DFT results

According to PBEsol, the (112̄0) surface of Li₂CdSnGe₂ (R3m) (6.7 Å thick layer) has a calculated VBM–CBM gap of 0.0 eV. According to r2SCAN, a neutral Sn antisite on the Nb site (Sn_Nb) in cubic niobium stannide (32-site supercell) has a mean radial shift ⟨Δr⟩ of the defect's first neighbours (negative if inward) of 0.055 Å and a largest displacement of a host atom of 0.105 Å.